Within r2SCAN+rVV10, from the Fermi surface, K3BaBi4O12 in Im-3m, #229 is found to have an average unscreened plasma frequency of 3.16 eV.

Within hybrid DFT (HSE06), Cu2FeInSe4 in P-4m2, #115 is found to have a computed electronic band gap of 1.41 eV.

K4Sr28Sn11Bi28 in P-4, #81 was studied in r2SCAN+rVV10, where its net spin moment equals 0.00 μB per atom.

Within phonons at Γ and the response to a field (r2SCAN+rVV10), Ga2SbP in I-42d (temperature: 600, carriers: electrons, doping: 19) is found to have a DC dielectric constant specified in the AMSET settings of 13.8 and an effective phonon energy for polar optical scattering of 39 meV.

Within DFT (r2SCAN), the Hf2IrAl3(11-20) surface in R-3m, #166 is found to have a specific surface energy of 2.08 J/m2.

Within hybrid DFT (HSE06), CaO2 in C2/c is found to have a computed electronic band gap of 5.17 eV.

Within DFT (r2SCAN), triiron nitride in C222_1, #20 is found to have a density ρ of 7.20 g/cm3, a decomposition energy ΔEd (compound minus competing phases) of 76 meV atom⁻¹, a cohesive energy (E_coh) of 4.71 eV/atom and a total DOS at the Fermi energy of 0.44 per eV per atom. As measured, Fe3N (P6322) has a density of 7.353 g/cm³ (X-ray density).

CuAuWTe4 in P-42c, #112 (temperature: 600, bands: hse06, carriers: holes, doping: 19) was studied in AMSET without the carriers' screening of phonons (r2SCAN's bands fitted to HSE06's, with spin-orbit coupling), where its AMSET thermopower at 600 K for 10¹⁹ cm⁻³ hole doping equals 362 μV/K, its AMSET power factor S²σ at optimal hole doping at 600 K equals 24.3 μW/(cm K²), its p-type PF_max (AMSET, best axis, 600 K) equals 26.8 μW/(cm K²), its p-type power factor anisotropy at 600 K (AMSET, best-axis peak over worst-axis value at the same doping) equals 1.4 and its dimensionless figure of merit at 600 K, optimized over hole concentration, for an assumed phonon thermal conductivity equals 0.74.

caesium metagermanate in P6_3, #173 (temperature: 300) was studied in Boltzmann equation in r2SCAN, where its average phonon linewidth-to-frequency ratio at 300 K from the Boltzmann transport equation with r2SCAN equals 38.55 %.

The (0001) surface of Li2Ti3Sb3 in P63/mcm was studied in DFT (r2SCAN), where its specific surface energy equals 0.49 J/m2.

MoRe2B6 in P6_3/mmc, #194 was studied in DFT (r2SCAN), where its computed electronic band gap equals 0.00 eV.

Within r2SCAN+U, ZnMn3Al8O16 in P-4m2, #115 (remark: the magnetic order is undecided) is found to have a net spin moment of 0.18 μB per atom.